Calculated properties

According to LAK on r2SCAN geometries, an O atom (bonded to 2 In and 1 Ga at 1.80 to 2.10 Å) in amorphous In-Ga-Zn oxide (In:Ga:Zn = 10:1:1) (defect-free, quenched sample 6) (remark: such values missed their lab check; a learned potential made the glass) has a quadrupole coupling C_Q of ¹⁷O of 4.84 MHz.
At the r2SCAN+rVV10 level, a wurtzite-type Al0.67Sc0.33N(0001) capacitor with Ti-terminated TiN(111) electrodes at zero bias (8 cation planes thick, ordered alloy with zigzag chains of the rarer cation, rock-salt TiN strained to fit the film, single domain, with Y in place of all the outermost cations at its top interface, at the top electrode) (remark: this method missed its lab check; the electrode is strained by up to 5.6%; an interface reacted; carriers spilled into the film in r2SCAN+rVV10, so barriers and fields reflect a pinned band edge, not the interface; includes any change in the interface's bonding) shows a change in the electron barrier on polarization switching (pointing away from the electrode minus toward it) of -1.80 eV and an effective screening length of -0.068 Å.
At the LC-ωPBE-D3(BJ)/SMD//B3LYP-D4 level, the aqueous-phase reaction between HOCl and SiH(SiH3)2(OSiH3) forming HCl and SiH(SiH3)(OSiH3)2 (1 M in pure H2O, no dissociation, no explicit solvent waters) (remark: checked against only a few measurements) shows a Gibbs energy of reaction at 25 °C of -436.1 kJ/mol.
At the r2SCAN meta-GGA level, interstitial N at the Lomer edge dislocation in C [Fd-3m] (Burgers vector 1/2⟨110⟩, line along ⟨110⟩, glide plane (001), core structure: 5/7 ring, one defect per 10.1 Å of line) (remark: the crystal between the cell's cores is strongly sheared) shows a distance from N to its nearest atom (in the bulk, charge 0) of 1.27 Å, a Löwdin charge of N (in the bulk, charge 0) of -0.24 e, a Hirshfeld moment of N (in the bulk, charge 0) of 0.06 μB and a relaxation volume (in the bulk, charge 0) of 10.1 Å³.
At the ωB97M-V//ωB97X-D3(BJ) level, SiHBr3 + BH3 → SiH2Br2 + BH2Br (gas-phase ligand exchange) shows a Eckart tunneling factor at the highest transition state (100 °C) of 1, a Eckart tunneling factor at the highest transition state (200 °C) of 1, a Eckart tunneling factor at the highest transition state (300 °C) of 1 and a Eckart tunneling factor at the highest transition state (400 °C) of 1.
According to HSE06 hybrid DFT, a Si dangling bond (backed by three O) with added S near the interface of SiO2 on Si0.75Ge0.25(110) strained to Si (4.3 Å from interface 2 on the amorphous SiO2 side) (remark: one site in one model; the site was built around H, so may be tight; a lower structure may be missing; not checked against measurements) has a binding energy (positive if bound) relative to a free S atom (charge 0 before and after) of 3.47 eV, a binding energy (positive if bound) relative to a free S atom (charge -1 before and after) of 4.82 eV, a binding energy (positive if bound) relative to a free S atom (Fermi level at the VBM of Si0.75Ge0.25) of 2.90 eV, a binding energy (positive if bound) relative to a free S atom (Fermi level at mid-gap of Si0.75Ge0.25) of 3.41 eV and a binding energy (positive if bound) relative to a free S atom (Fermi level at the CBM of Si0.75Ge0.25) of 3.98 eV.
According to r2SCAN meta-GGA, a single O atom inserted into amorphous NbN (one model cell, bottleneck saddle of the easiest infinite path, saddle neighbours Nb 1.97/2.06/2.10/2.35 Å, ZPE not included) (remark: not checked against measurements; a most stable site has a host atom moved to another place, and a lower one may have been missed; for H in metallic glasses such barriers are mostly above the measured ones; a learned potential made the glass) has an activation energy of diffusion of 2.79 eV.
At the rev-vdW-DF2 level, an ordered monolayer of the carboxylic acid C12H22O2 (R-COOH → RCOO* + ½ H2, R = undec-10-enyl) on bare (111)-oriented aluminum surface (4.15 molecules/nm², 2 per cell) (remark: not checked against measurements) shows a work function of the uncoated surface of 4.23 eV.